{"compound": "melt-quenched amorphous InGaZnO4 (quench rate 270 K/ps)", "system": "O atom (bonded to 1 In, 1 Ga and 1 Zn at 1.88 to 2.07 Å), defect-free, quenched sample 2", "method": "r2SCAN with semicore states", "remark": "such values missed their lab check; a learned potential made the glass", "quadrupole coupling C_Q of ¹⁷O [MHz]": 4.28}